When the oxidation of the In–P bond in the InP cluster model In(OH)<sub>2</sub>(H<sub>2</sub>O)-PH<sub>2</sub> by H<sub>2</sub>O<sub>2</sub> in aqueous solution (6 further explicit waters, etchant at 1 mol/L, multistep oxidation) is calculated with ωB97M-V/C-PCM//B3LYP-D4 (remark: this method missed its lab check; includes the metal's uptake of water; the metal may hold too few waters), the Gibbs energy of the reactant complex relative to the separated reactants (25 °C) is -39.9 kJ/mol, the Gibbs energy of the first transition state relative to the separated reactants (In-O forms and 2 H transfers, 25 °C) is -8.4 kJ/mol, the Gibbs energy of the intermediate relative to the separated reactants (with the bond whole and a new group other than water on the metal, 25 °C) is -32.1 kJ/mol and the Gibbs energy of the product complex relative to the separated reactants (25 °C) is -355.7 kJ/mol.
We ran r2SCAN-D4/SMD//B3LYP-D4 on the aqueous reaction of H<sub>3</sub>PO<sub>4</sub> with Si(NH<sub>2</sub>)<sub>2</sub>(OH)–NHSiH<sub>3</sub> (a molecular model of silicon nitride) to cleave the Si–N linkage (4 further explicit waters, etchant at 1 mol/L, associative path) (remark: this method missed its lab check) and found that its Gibbs energy of the reactant complex relative to the separated reactants (25 °C) is -10.8 kJ/mol, its Gibbs energy of the first intermediate relative to the separated reactants (adduct, 25 °C) is -43.8 kJ/mol, its Gibbs energy of the second transition state relative to the separated reactants (3 H transfers, 25 °C) is -38.7 kJ/mol, its Gibbs energy of the second intermediate relative to the separated reactants (adduct, 25 °C) is -67.1 kJ/mol, its Gibbs energy of the third transition state relative to the separated reactants (Si-O forms, 25 °C) is -35.3 kJ/mol and its Gibbs energy of the third intermediate relative to the separated reactants (adduct, 25 °C) is -37.0 kJ/mol.
When cleavage of the Si-C bond in SiF<sub>3</sub>-CF<sub>3</sub> by aqueous HF, a cluster model for as-deposited and plasma-treated low-k dielectrics (3 further explicit waters, etchant at 1 mol/L, associative path) is calculated with ωB97M-V/SMD//B3LYP-D4 (remark: this method missed its lab check), the Gibbs energy of the reactant complex relative to the separated reactants (25 °C) is 33.1 kJ/mol, the Gibbs energy of the intermediate relative to the separated reactants (adduct, 25 °C) is -51.5 kJ/mol, the Gibbs energy of the second transition state relative to the separated reactants (Si-O forms, Si-C breaks and H transfer, 25 °C) is 62.4 kJ/mol and the Gibbs energy of the product complex relative to the separated reactants (25 °C) is -152.3 kJ/mol.
When HO<sub>2</sub>⁻ cleavage of the Si–N bond in Si(NH<sub>2</sub>)(OH)<sub>2</sub>–NH<sub>2</sub> (Si3N4 cluster model) in aqueous solution, without O–O bond scission (3 further explicit waters, etchant at 1 mol/L, associative path) is calculated with LC-ωPBE-D3(BJ)/SMD//B3LYP-D4 (remark: this method missed its lab check), the Gibbs energy of the reactant complex relative to the separated reactants (25 °C) is 11.9 kJ/mol, the Gibbs energy of the first transition state relative to the separated reactants (Si-O forms, 25 °C) is 36.1 kJ/mol, the Gibbs energy of the first intermediate relative to the separated reactants (adduct, 25 °C) is 19.6 kJ/mol, the Gibbs energy of the second transition state relative to the separated reactants (2 H transfers, 25 °C) is 32.1 kJ/mol, the Gibbs energy of the second intermediate relative to the separated reactants (adduct, 25 °C) is -2.5 kJ/mol and the Gibbs energy of the third transition state relative to the separated reactants (Si-N breaks, 25 °C) is 15.2 kJ/mol.
When the aqueous cleavage of the Ge-Ge bond of GeH-Ge at a corner of a ten-atom germanium cage capped with H, as on a (111) face (a cluster model of germanium), by OH⁻ (3 further explicit waters, etchant at 1 mol/L, direct path with no adduct) is calculated with ωB97M-V/C-PCM//B3LYP-D4 (remark: this method missed its lab check), the Gibbs energy of the reactant complex relative to the separated reactants (25 °C) is 42.4 kJ/mol, the Gibbs energy of the intermediate relative to the separated reactants (with the bond broken and a new group on the center, 25 °C) is 74.0 kJ/mol, the Gibbs energy of the second transition state relative to the separated reactants (H transfer, 25 °C) is 112.3 kJ/mol and the Gibbs energy of the product complex relative to the separated reactants (25 °C) is 54.0 kJ/mol.
We ran LC-ωPBE-D3(BJ)/SMD//B3LYP-D4 on aqueous-phase scission of the zirconium–oxygen bond in Zr(OH)<sub>3</sub>-OZr(OH)<sub>3</sub> (a molecular model for ZrO<sub>2</sub>) by the F⁻ ion (no further explicit waters, etchant at 1 mol/L, a path on which the metal first binds the new group) (remark: this method missed its lab check; includes the metal's uptake of water; the metal may hold too few waters; with so few waters the separated reactants lie too high, so the etchant seems too reactive; forms with a further bridge, which can be much lower, were left out) and found that its Gibbs energy of the reactant complex relative to the separated reactants (25 °C) is -41.9 kJ/mol, its Gibbs energy of the first transition state relative to the separated reactants (Zr-F forms, 25 °C) is -22.1 kJ/mol, its Gibbs energy of the intermediate relative to the separated reactants (with the bond whole and a new group other than water on the metal, 25 °C) is -92.8 kJ/mol, its Gibbs energy of the second transition state relative to the separated reactants (Zr-O breaks, 25 °C) is 3.2 kJ/mol and its Gibbs energy of the product complex relative to the separated reactants (25 °C) is -1.4 kJ/mol.
When the aqueous cleavage of the Si-O bond of Si(CH3)2-O in the ring Si(CH3)2O(SiH2O)3 (a cluster model of a low-k organosilicate) by water (helped by H3PO4) (3 further explicit waters, etchant at 1 mol/L, direct path with no adduct) is calculated with r2SCAN-D4/SMD//B3LYP-D4 (remark: this method missed its lab check), the Gibbs energy of the reactant complex relative to the separated reactants (25 °C) is 19.7 kJ/mol, the Gibbs energy of the transition state relative to the separated reactants (Si-O forms, Si-O breaks and 2 H transfers, 25 °C) is 104.6 kJ/mol and the Gibbs energy of the product complex relative to the separated reactants (25 °C) is 25.3 kJ/mol.
We ran PBE0-D3(BJ)/SMD//B3LYP-D4 on the aqueous cleavage of the Al-O bond of AlCl2(H2O)-OAl(OH)2(H2O) (a cluster model of Al2O3) by F⁻ (3 further explicit waters, etchant at 1 mol/L, a path on which the metal first binds the new group) (remark: this method missed its lab check; includes the metal's uptake of water; the metal may hold too few waters; forms with a further bridge, which can be much lower, were left out) and found that its Gibbs energy of the reactant complex relative to the separated reactants (25 °C) is -20.7 kJ/mol, its Gibbs energy of the first transition state relative to the separated reactants (Al-F forms and H transfer, 25 °C) is 17.3 kJ/mol, its Gibbs energy of the intermediate relative to the separated reactants (with the bond whole and a new group other than water on the metal, 25 °C) is -54.9 kJ/mol, its Gibbs energy of the second transition state relative to the separated reactants (Al-O breaks, 25 °C) is -15.7 kJ/mol and its Gibbs energy of the product complex relative to the separated reactants (25 °C) is -36.8 kJ/mol.
When NH<sub>3</sub>-assisted hydrolysis of the Si–N bond in the silicon oxynitride cluster model Si(OSiH<sub>3</sub>)<sub>3</sub>-NHSiH<sub>3</sub> in aqueous solution (3 further explicit waters, etchant at 1 mol/L, associative path) is calculated with PBE0-D3(BJ)/SMD//B3LYP-D4 (remark: this method missed its lab check), the Gibbs energy of the reactant complex relative to the separated reactants (25 °C) is 28.5 kJ/mol, the Gibbs energy of the first transition state relative to the separated reactants (Si-O forms, 25 °C) is 56.3 kJ/mol, the Gibbs energy of the first intermediate relative to the separated reactants (adduct, 25 °C) is 51.5 kJ/mol, the Gibbs energy of the second intermediate relative to the separated reactants (adduct, 25 °C) is 31.8 kJ/mol, the Gibbs energy of the third transition state relative to the separated reactants (H transfer, 25 °C) is 54.8 kJ/mol and the Gibbs energy of the third intermediate relative to the separated reactants (adduct, 25 °C) is 28.9 kJ/mol.
We ran LC-ωPBE-D3(BJ)/SMD//B3LYP-D4 on aqueous HF<sub>2</sub>⁻ etching of the ring Si–Si bond SiH(OH)-SiH<sub>2</sub> in SiH(OH)(SiH<sub>2</sub>)<sub>5</sub>, a cluster model of a-Si (3 further explicit waters, etchant at 1 mol/L, associative path) (remark: this method missed its lab check) and found that its Gibbs energy of the reactant complex relative to the separated reactants (25 °C) is 23.1 kJ/mol, its Gibbs energy of the first transition state relative to the separated reactants (Si-F forms and 2 H transfers, 25 °C) is 46.8 kJ/mol, its Gibbs energy of the first intermediate relative to the separated reactants (adduct, 25 °C) is 39.9 kJ/mol, its Gibbs energy of the second transition state relative to the separated reactants (Si-Si breaks, 25 °C) is 77.1 kJ/mol, its Gibbs energy of the second intermediate relative to the separated reactants (with the bond broken and a new group on the center, 25 °C) is 73.5 kJ/mol and its Gibbs energy of the third transition state relative to the separated reactants (3 H transfers, 25 °C) is 70.4 kJ/mol.
We ran ωB97M-V/SMD//B3LYP-D4 on the aqueous cleavage of the Si-N bond of SiH(OH)2-NHSiH3 (a cluster model of silicon nitride) by water (helped by NH3) (3 further explicit waters, etchant at 1 mol/L, associative path) (remark: this method missed its lab check) and found that its Gibbs energy of the reactant complex relative to the separated reactants (25 °C) is 21.6 kJ/mol, its Gibbs energy of the first transition state relative to the separated reactants (Si-O forms and H transfer, 25 °C) is 53.7 kJ/mol, its Gibbs energy of the first intermediate relative to the separated reactants (adduct, 25 °C) is 45.1 kJ/mol, its Gibbs energy of the second transition state relative to the separated reactants (H transfer, 25 °C) is 57.9 kJ/mol, its Gibbs energy of the second intermediate relative to the separated reactants (adduct, 25 °C) is 24.6 kJ/mol and its Gibbs energy of the product complex relative to the separated reactants (25 °C) is -10.6 kJ/mol.
When Si–Si bond oxidation by H<sub>2</sub>O<sub>2</sub> in the presence of HCl in water (SiH(OH)<sub>2</sub>-SiH<sub>3</sub> cluster model of Si) (3 further explicit waters, etchant at 1 mol/L, its parts already together, multistep oxidation) is calculated with ωB97M-V/SMD//B3LYP-D4 (remark: this method missed its lab check), the Gibbs energy of the reactant complex relative to the separated reactants (25 °C) is 10.3 kJ/mol, the Gibbs energy of the first transition state relative to the separated reactants (Si-O forms and 2 H transfers, 25 °C) is 54.9 kJ/mol, the Gibbs energy of the intermediate relative to the separated reactants (adduct, 25 °C) is 38.6 kJ/mol, the Gibbs energy of the second transition state relative to the separated reactants (Si-O forms, Si-Si breaks, O-O breaks and H transfer, 25 °C) is 93.3 kJ/mol and the Gibbs energy of the product complex relative to the separated reactants (25 °C) is -546.1 kJ/mol.
When the aqueous reaction of HF with Si(OH)<sub>3</sub>–NHSiH<sub>3</sub> (a molecular model of silicon nitride) to cleave the Si–N linkage (6 further explicit waters, etchant at 1 mol/L, associative path) is calculated with LC-ωPBE-D3(BJ)/SMD//B3LYP-D4 (remark: this method missed its lab check), the Gibbs energy of the reactant complex relative to the separated reactants (25 °C) is 20.0 kJ/mol, the Gibbs energy of the first transition state relative to the separated reactants (Si-F forms, 25 °C) is 53.3 kJ/mol, the Gibbs energy of the intermediate relative to the separated reactants (adduct, 25 °C) is -6.7 kJ/mol, the Gibbs energy of the second transition state relative to the separated reactants (Si-N breaks, 25 °C) is 4.2 kJ/mol and the Gibbs energy of the product complex relative to the separated reactants (25 °C) is -20.5 kJ/mol.
When the aqueous cleavage of the Zn-O bond of Zn(OH)(H2O)2-OZn(OH)(H2O)2 (a cluster model of an oxide of In, Ga, Zn or Sn, such as IGZO or ITO) by Cl⁻ (3 further explicit waters, etchant at 1 mol/L, a path on which the metal first binds the new group) is calculated with PBE0-D3(BJ)/SMD//B3LYP-D4 (remark: this method missed its lab check; includes the metal's uptake of water; the metal may hold too few waters; forms with a further bridge, which can be much lower, were left out), the Gibbs energy of the reactant complex relative to the separated reactants (25 °C) is -19.5 kJ/mol and the Gibbs energy of the intermediate relative to the separated reactants (with the bond whole and a new group other than water on the metal, 25 °C) is -43.3 kJ/mol.
We ran PBE0-D3(BJ)/SMD//B3LYP-D4 on the aqueous oxidation of the Si-Ge bond of Si(OH)3-Ge(SiH3)3 (a cluster model of SiGe) by peracetic acid (3 further explicit waters, etchant at 1 mol/L, multistep oxidation) (remark: this method missed its lab check) and found that its Gibbs energy of the reactant complex relative to the separated reactants (25 °C) is 11.5 kJ/mol, its Gibbs energy of the first transition state relative to the separated reactants (Si-O forms and H transfer, 25 °C) is 70.7 kJ/mol, its Gibbs energy of the intermediate relative to the separated reactants (adduct, 25 °C) is 56.3 kJ/mol, its Gibbs energy of the second transition state relative to the separated reactants (Ge-O forms, Si-Ge breaks and O-O breaks, 25 °C) is 61.2 kJ/mol and its Gibbs energy of the product complex relative to the separated reactants (25 °C) is -424.7 kJ/mol.
We ran ωB97M-V/SMD//B3LYP-D4 on the Si-O bond of Si(OH)<sub>3</sub>-OC(O)CH<sub>3</sub> (model cluster of deposited SiO<sub>2</sub>) cleaved in water by HF (3 further explicit waters, etchant at 1 mol/L, associative path) (remark: this method missed its lab check) and found that its Gibbs energy of the reactant complex relative to the separated reactants (25 °C) is 17.9 kJ/mol, its Gibbs energy of the first transition state relative to the separated reactants (Si-F forms and 2 H transfers, 25 °C) is 39.1 kJ/mol, its Gibbs energy of the first intermediate relative to the separated reactants (adduct, 25 °C) is 8.3 kJ/mol, its Gibbs energy of the second transition state relative to the separated reactants (H transfer, 25 °C) is 11.7 kJ/mol, its Gibbs energy of the second intermediate relative to the separated reactants (adduct, 25 °C) is 11.1 kJ/mol and its Gibbs energy of the product complex relative to the separated reactants (25 °C) is -23.5 kJ/mol.